In4PSb3 (R3m) by HSE06 hybrid DFT -> calculated E_gap 0.00 eV
WRu5(10-10) surface (P-62m), 8.2 Å film by HSE06 hybrid DFT -> calculated E_gap 0.00 eV
Mg2Si (P4/nmm), (100) surface, 8.3 Å film by sX-LDA -> calculated E_gap 0.00 eV; vs measured: bulk Mg2Si (antifluorite, Fm-3m): band gap 0.77 eV (0 K)
VSnSe4 (C2/m), freestanding sheet, 2 layers by HSE06+D3(BJ) -> calculated E_gap 0.00 eV
LaPdZnGa2 (I-4m2) by HSE12s -> calculated E_gap 0.00 eV
Nb2CoNi3 (P63/mmc) by DFT (PBEsol) -> calculated E_gap 0.00 eV
elpasolite Rb2NaCrF6(110) surface, 8.9 Å film by HISS -> calculated E_gap 6.36 eV
niobium ditelluride (P63/mmc), freestanding sheet, 1 layer by HISS -> calculated E_gap 0.00 eV; vs measured: bulk NbTe2 (C2/m): band gap 0 eV (a metal, no gap)